Simulation summary

PBE0 run on AlYSi2O7 (C2, #5) finished: calculated VBM–CBM gap = 7.5 eV
GLLB-SC run on Cd2GeSiAs4 (I-4), at 1.5 GPa finished: calculated VBM–CBM gap = 0.7 eV
DFT (LDA) run on SnLiP (R-3m, #166) finished: calculated VBM–CBM gap = 0.0 eV
r2SCAN+D3(BJ)-ATM run on Sc2Sr3O5Se (P4/mmm, #123) finished: calculated VBM–CBM gap = 3.7 eV
DFT-r2SCAN run on Cu2CdTiS4 (I-42m), -1.5% uniaxial strain along [100] finished: calculated VBM–CBM gap = 0.9 eV
HISS run on Zr2N2Se (P6_3/mmc, #194) finished: calculated VBM–CBM gap = 1.6 eV
DFT (LDA) run on Ba4SbTe2Cl (I4/mmm, #139) finished: calculated VBM–CBM gap = 0.6 eV
DFT-HSE06 run on Bi2O2Te (I4/mmm, #139), (001)-plane biaxial strain: +0.8% finished: calculated VBM–CBM gap = 0.3 eV
r2SCAN+SOC run on TiSn2 (Fddd) finished: calculated VBM–CBM gap = 0.0 eV
vdW-DF-cx run on AuPdSc2 (P4/mmm, #123) finished: calculated VBM–CBM gap = 0.0 eV
HSEsol run on ordered YSc0.5In0.5N2 (P4/mmm, #123), (001) in-plane biaxial strain of +3%, no out-of-plane cell relaxation finished: calculated VBM–CBM gap = 0.2 eV
DFT-PBEsol run on Zr3Rh2In3 (P-62m) finished: calculated VBM–CBM gap = 0.0 eV
PBEsol+D3(BJ) run on HgAu2SiS2Se2 (C2, #5) finished: calculated VBM–CBM gap = 1.5 eV
revPBE0 run on KPS2 (P-3m1, #164) finished: calculated VBM–CBM gap = 1.6 eV
TPSSh run on Br2ICl (C2/m, #12), (001)-plane biaxial strain: +1.5% finished: calculated VBM–CBM gap = 2.1 eV
r2SCAN0+SOC run on rhombohedral Sb2Te3 (R-3m, #166), uniaxially strained by -1.6% along [1-100] finished: calculated VBM–CBM gap = 0.5 eV [experimental value: unstrained Sb2Te3 (tetradymite, R-3m): band gap 0.3 eV (298 K)]